{"compound": "single Cu adatom on Co(0001) with 0.25 ML Bi substituted into the top layer", "method": "RPBE", "remark": "the added element's arrangement is assumed", "nearest-neighbor Co distance at the saddle point of the minimum-barrier hop [Å]": 2.36, "transition-state height above the clean surface's topmost atom, for the lowest-barrier hop [Å]": 1.03, "Bader charge at the saddle point for the most favorable hop [e]": 0.01, "absolute value of the Hirshfeld-projected spin moment on the adatom, easiest-hop TS [μB]": 0.07}